Computed values

r2SCAN gives the 99Ru Mössbauer spectrum of Y₅RuIr₂ in Pbam a ruthenium isomer shift referenced to metallic ruthenium of 0.36 mm/s, a nuclear quadrupole coupling constant of ruthenium of -0.68 mm/s, a principal component of the electric field gradient at the ruthenium site of -8.84 ×10²¹ V/m² and a (Vxx − Vyy)/Vzz at the Ru site of 0.56. r2SCAN+rVV10 gives Ge₃H in R3̄m a heat of formation of 0.07 eV atom⁻¹.